Calculated properties

Nd2 O4 Te1 Th1 in #123; HSE06 hybrid DFT; D_calc 7.96 g cm⁻³; formation energy with respect to competing phases 8 meV atom⁻¹
As1 Hf1 Ni1 in #187, NSP calculation; r2SCAN meta-GGA; D_calc 11.14 g cm⁻³; cohesive energy E_c 5.49 eV per atom; D(E_F) 0.585 per eV per atom
Mo1 N8 Ti7 in #71; r2SCAN meta-GGA; D_calc 5.90 g cm⁻³; formation energy with respect to competing phases 27 meV atom⁻¹; cohesive energy E_c 6.54 eV per atom; D(E_F) 0.39 per eV per atom
CrTiSbO6 in Cmm2; r2SCAN+U; D_calc 5.48 g cm⁻³; formation energy with respect to competing phases 15 meV atom⁻¹
Ru1 Si1 in #63; r2SCAN meta-GGA; D_calc 8.20 g cm⁻³; formation energy with respect to competing phases 158 meV atom⁻¹; cohesive energy E_c 5.98 eV per atom; D(E_F) 0.20 per eV per atom [expt.: Ru1 Si1 (FeSi type, P213): density 8.25 g/cm³]
LaMgAgAs2 in P3m1; r2SCAN+rVV10; D_calc 5.93 g cm⁻³; formation energy with respect to competing phases -15 meV atom⁻¹; cohesive energy E_c 4.09 eV per atom
S7 Se2 in #5; r2SCAN+rVV10; D_calc 2.36 g cm⁻³; formation energy with respect to competing phases 37 meV atom⁻¹
Bi2 Na1 Te4 in #166; r2SCAN+rVV10; D_calc 6.84 g cm⁻³; cohesive energy E_c 2.70 eV per atom; D(E_F) 0.646 per eV per atom
Ir5 Os1 Ru1 W5 in #10; r2SCAN meta-GGA; D_calc 20.45 g cm⁻³; formation energy with respect to competing phases 39 meV atom⁻¹; cohesive energy E_c 7.73 eV per atom; D(E_F) 0.57 per eV per atom
RbVO2 in R-3m; r2SCAN meta-GGA; D_calc 5.24 g cm⁻³; formation energy with respect to competing phases 171 meV atom⁻¹; cohesive energy E_c 4.93 eV per atom
Be2 N3 P1 in #9; r2SCAN meta-GGA; D_calc 3.24 g cm⁻³; cohesive energy E_c 5.39 eV per atom
SrCu2Al in R-3m; r2SCAN meta-GGA; D_calc 4.75 g cm⁻³; formation energy with respect to competing phases -21 meV atom⁻¹; cohesive energy E_c 3.55 eV per atom; D(E_F) 0.44 per eV per atom